Computed values

Formula; Symmetry; System; Theory; Remark; Result; lab value
Ag5HfMg4; No. 123; (101) surface plane, 12.5 Å film; HSE06; -; DOS within ~0.2 eV of EF 0.405 states/eV per atom; -
TiCo2Al2; I4/mmm; neutral Al vacancy, 25-atom cell; r²SCAN; doubtful; total spin magnetic moment of the cell 21.37 μ_B; -
ZnTe; F-43m; Pd substituting for Zn, 1 in 16; GGA-PBEsol; -; ΔE_sub 1.49 eV; -
Pd2PtHf; No. 63; -; PET-MAD-S 1.6 (machine-learned potential); -; "isotropic shear modulus μ (Hill approximation) 71.09 GPa; Hill-averaged Young's modulus 189.4 GPa; Poisson's ratio from the Hill-averaged bulk and shear moduli 0.332; speed of sound (longitudinal, polycrystalline) 4.309 km/s; aggregate shear-wave velocity VS 2.160 km/s; Debye temperature from elastic constants 286.4 K"; -
Ni6CoTi; No. 123; Mn-for-Ni substitution (MnNi) (site 2 of 2), 1 in 24; GAM; doubtful: it includes the strain energy of another functional's geometry; ΔE_sub -0.03 eV; -
CaLa2ZrO6; R-3; (10-10) surface, 5.2 Å film; HISS+SOC; -; computed Eg (direct) 4.654 eV; -
Pd3IrSc2Si4; No. 115; -; HSE06; -; DOS within ~0.4 eV of EF 0.318 states/eV per atom; -
ordered TaTe2.5Se1.5; No. 6; -; GGA-PBEsol; -; "DOS within ~0.4 eV of EF 0.324 states/eV per atom; TaTe4–TaSe4 mixing energy (P4/mcc endmembers as reference) -3.772 meV atom⁻¹"; -
InSb5Te9; P3m1; neutral In-on-Sb antisite (site 3 of 5), 45-atom cell, from the pure elements; LDA; doubtful: it includes the strain energy of another functional's geometry; formation energy E_f -0.23 eV; -
Zn3Al2Te6; R3; neutral Al vacancy (site 2 of 2), 33-atom cell; AM05; doubtful: the moment doesn't fit the electron count, so bands are partly filled on this k-mesh; "total spin magnetic moment of the cell 0.655 μ_B; largest atomic spin magnetic moment 0.079 μ_B"; -
Pd4Pt5Ru; No. 123; (110) surface plane, 3.9 Å film; r²SCAN; -; "avg. NN distance rNN 2.634 Å; z_max − z_min of the slab's atomic positions 2.057 Å; min. internuclear distance 2.422 Å"; -
InS; No. 2; -; DD-RSH-CAM; -; computed electronic band gap 1.95 eV; InS (orthorhombic, Pnnm): band gap 1.9 eV
Cu9Ag; No. 65; (100) surface plane, 7.3 Å film; r²SCAN+SOC; -; E_vac − EF 4.49 eV; -
BiAsS3; No. 62; (010) surface plane, 5.7 Å film; GGA-PBEsol; -; "avg. NN distance rNN 2.357 Å; z_max − z_min of the slab's atomic positions 6.149 Å; min. internuclear distance 2.209 Å"; -
Ba2N2At; No. 15; -; PET-MAD-S 1.6 (machine-learned potential); -; K0 32 GPa; -
LaCu4Ga6; P-6m2; neutral Ga vacancy (12-fold site), 33-atom cell, from the pure elements; optB88-vdW; doubtful: it includes the strain energy of another functional's geometry; formation energy E_f 0.31 eV; -
Rh2CuAl; P4/mmm; Ga substituting for Al, 1 in 8; HSE06; -; DOS within ~0.4 eV of EF 0.591 states/eV per atom; -
Sc2HfZn6; P6/mmm; (10-10) surface, 19.3 Å film; HISS; doubtful: it includes the strain energy of another functional's geometry; specific surface energy 1.60 J/m2; -
Ta4SrO11; No. 182; Ag-for-Ta substitution (AgTa) (site 1 of 2), 1 in 8; HSE06; -; ΔE_sub 14.91 eV; -
Pt3SnS4Se4; No. 8; nanosheet, 1 layer; HSE12+SOC; doubtful; ionization potential 6.58 eV; -
Sc2SiTe; R-3m; P substituting for Si, 1 in 7; GGA-PBEsol; -; DOS within ~0.4 eV of EF 0.262 states/eV per atom; -
BiSnIn2Au; No. 156; (11-20) surface plane, 9.0 Å film; r²SCAN; -; specific surface energy 0.50 J/m2; -
InNaP; No. 12; neutral Na vacancy defect (VNa), 36-atom cell, from the pure elements; vdW-DF3-opt1; doubtful: it includes the strain energy of another functional's geometry; formation energy E_f 1.47 eV; -
PdTi2Si2; No. 12; neutral antisite Pd on the Ti sublattice (PdTi) (site 1 of 2), 30-atom cell, from the pure elements; BEEF-vdW; doubtful: it includes the strain energy of another functional's geometry; formation energy E_f 0.76 eV; -
YSc3In2N6; P2/m; neutral Sc vacancy (site 1 of 2), 24-atom cell, from the pure elements; GGA-PBEsol; doubtful; formation energy E_f 9.70 eV; -
SnRhTe; No. 14; -; HSE06; doubtful: it includes the strain energy of another functional's geometry; formation enthalpy -0.68 eV atom⁻¹; -
Heusler Co2MnSi; No. 225; Ge-for-Co substitution (GeCo), 1 in 16; HSE06; doubtful: it includes the strain energy of another functional's geometry; ΔE_sub 0.78 eV; -
Mo8TaTi3; No. 71; (001) surface plane, 4.8 Å film; SG4; -; DOS within ~0.2 eV of EF 1.602 states/eV per atom; -
Ca2Pd6Si; R-3m; (0001) surface, 20.2 Å film; HSE06; -; computed electronic band gap 0.00 eV; -
Bi2FeZr6; No. 157; neutral antisite Zr on the Bi sublattice (ZrBi), 27-atom cell, from the pure elements; r²SCAN; -; formation energy E_f 2.12 eV; -
CoRu5Nb4; No. 12; (010) surface plane, 8.4 Å film; r²SCAN; -; specific surface energy 2.64 J/m2; -
AgAuCl4; -; neutral Cl vacancy (1-fold site) in a sheet, 36-atom cell; HISS; -; ionization potential 8.16 eV; -